First-principles data

NaLiSi2O5·2H2O (C2/c) was studied in DFT-r2SCAN, where its highest phonon frequency equals 3644 cm-1, its highest longitudinal phonon frequency at gamma equals 3644 cm-1, its mean phonon frequency equals 793 cm-1, its Debye temperature of the mean phonon frequency equals 1520 K, its widest phonon gap equals 1809 cm-1 and its zero point energy equals 147.4 meV/atom.
Within DFT-r2SCAN, SbO5P (C2/c) (remark: without LO-TO splitting) is found to have a highest zone-center phonon of 1117 cm⁻¹.
LiH2PO4 (monolithium phosphate) (Pna21) was studied in DFT-r2SCAN, where its rms displacement at 298 K (Li, a) equals 0.122 Å, its rms displacement at 298 K (Li, b) equals 0.117 Å, its rms displacement at 298 K (Li, c) equals 0.120 Å, its rms displacement at 298 K (H, a) equals 0.165 Å, its rms displacement at 298 K (H, b) equals 0.158 Å and its rms displacement at 298 K (H, c) equals 0.164 Å.
Within DFT-HSE06, Sn2SeS3 (Pm) is found to have an electronic permittivity of 6.95, a refractive index of 2.64, a birefringence of 0.496, a reflectance below the gap of 0.202 and an electronic polarisability of 22.8 Å³ per formula unit.
Within DFT-r2SCAN, Ni2MnMg3 (Fd-3m) is found to have a highest phonon frequency of 311 cm-1, a mean phonon frequency of 203 cm-1, a Debye temperature of the mean phonon frequency of 389 K, a widest phonon gap of 0 cm-1, a zero point energy of 37.7 meV/atom and an isochoric specific heat at 298 K of 0.561 J/(g K).
N-type conduction in TaLaS4 (I41/amd) was studied in r²SCAN+SOC, where its highest power factor over relaxation time (300 K) equals 3.8 ×10¹⁰ W/(m K² s), its highest power factor over relaxation time (600 K) equals 10 ×10¹⁰ W/(m K² s) and its highest power factor over relaxation time (900 K) equals 16 ×10¹⁰ W/(m K² s).
Holes in the valence band of BeAg2GeSe4 (I-4) was studied in r²SCAN+SOC (remark: The undoped crystal's own electrons and holes change the coefficient by 10 μV/K or more up to 10¹⁸ per cm³ at 900 K, and the second set's often at heavier doping and lower temperature too. Those values hang on the gap, and on giving electrons and holes the same relaxation time. r2SCAN usually makes a gap too narrow. HSE06 gives these bands a gap of 1.63 eV), where its highest power factor over relaxation time (with a coefficient of at least 100 microvolt per K, 300 K) equals 22 ×10¹⁰ W/(m K² s).
Al3O4F (Cc) was studied in DFT-r2SCAN, where its highest phonon frequency equals 945 cm-1, its highest longitudinal phonon frequency at gamma equals 945 cm-1, its mean phonon frequency equals 478 cm-1, its Debye temperature of the mean phonon frequency equals 916 K, its widest phonon gap equals 0 cm-1 and its zero point energy equals 88.8 meV/atom.